First-principles data

compound & case & method & quadrupole coupling eQVzz/h of ⁶⁹Ga [MHz] & net spin on the atom (in its Voronoi cell) [electrons] \\
\hline
gallium nitride (GaN) & Ca$_\text{Ga}$–Vac$_\text{N}$ complex, charge +1, spin 1/2, about Cs symmetry, nucleus: Ga with 4 N at 1.92 to 1.99 Å, 5.31 Å from the atom with the most spin, mean of 2 alike & PBEsol on HSE06 geometries & 17.0 & 0.004 \\